Calculated properties

[HSEsol] MoSe3TeW (space group P3m1, trigonal), antimony replacing tellurium, 1 of 4 replaced: calculated gap between the highest occupied and lowest unoccupied levels = 0.000 eV
[LDA] AsGa (space group P3m1, trigonal), lead replacing gallium, 1 of 18 replaced: calculated gap between the highest occupied and lowest unoccupied levels = 0.000 eV
[PBE+D3(BJ)] GaInSeTe (space group R3m, rhombohedral), lead replacing gallium, 25% Pb substitution: calculated gap between the highest occupied and lowest unoccupied levels = 0.000 eV
[HSE] GeSi3 (space group Pmn21, orthorhombic), neutral vacancy on the germanium sublattice, +1.5% biaxial strain in the (001) plane, 32-atom supercell: calculated gap between the highest occupied and lowest unoccupied levels = 0.000 eV, total spin magnetic moment of the cell = 0.000 Bohr magnetons, maximum spin magnetic moment on a single atom = 0.000 Bohr magnetons
[HSE] GeSb4Te4 (space group P-3m1, trigonal), bismuth replacing antimony (6-fold site), 1 of 16 replaced: calculated gap between the highest occupied and lowest unoccupied levels = 0.086 eV
[GGA-PBE] AlGaSb2 (space group P3m1, trigonal), neutral vacancy on the aluminum sublattice (site 3 of 3), 36-atom host supercell: calculated gap between the highest occupied and lowest unoccupied levels = 0.000 eV
[GGA-PBEsol] SrInSn (space group P63/mmc), Hg substituting for In, 25% Hg: calculated gap between the highest occupied and lowest unoccupied levels = 0.000 eV
[r²SCAN+SOC] N4NbTa3 (space group Cmm2, orthorhombic): calculated gap between the highest occupied and lowest unoccupied levels = 0.000 eV
[RPBE] Ge4Si (space group Imma, orthorhombic), neutral silicon self-interstitial, 30-atom host supercell: calculated gap between the highest occupied and lowest unoccupied levels = 0.000 eV
[LDA] Bi2O7Ru2 (space group I41/amd, tetragonal): calculated gap between the highest occupied and lowest unoccupied levels = 0.000 eV
[rev-vdW-DF2] MoSSe (space group P-3m1, trigonal), neutral vacancy on the molybdenum sublattice (next to 6 Se), 36-atom host supercell: calculated gap between the highest occupied and lowest unoccupied levels = 0.000 eV
[PBE0] In4SnS8 (space group R3m), P substituting for S (next to 2 In and 1 Sn), 1 in 16: calculated gap between the highest occupied and lowest unoccupied levels = 0.000 eV, total spin magnetic moment of the cell = 1.01 Bohr magnetons, maximum spin magnetic moment on a single atom = 0.319 Bohr magnetons
[GGA-PBEsol] Al4SbAs3 (space group P-42m), neutral As vacancy (site 1 of 2), under +1.5% of biaxial strain in the (001) plane, 64-atom cell: calculated gap between the highest occupied and lowest unoccupied levels = 0.000 eV
[PBE+D3(BJ)] As2GaIn (space group P1, triclinic), neutral indium antisite on the gallium site (site 1 of 3), 24-atom host supercell (remark: doubtful: the k-points may have missed a band edge, or a crossing of bands): calculated gap between the highest occupied and lowest unoccupied levels = 0.039 eV
[GGA-PBE] Sb2Sn2Te5 (space group Cm, monoclinic), chlorine replacing tellurium (site 3 of 5), 1 of 20 replaced: calculated gap between the highest occupied and lowest unoccupied levels = 0.000 eV
[RPBE] GaInSb2 (space group P-4m2, tetragonal): calculated gap between the highest occupied and lowest unoccupied levels = 0.000 eV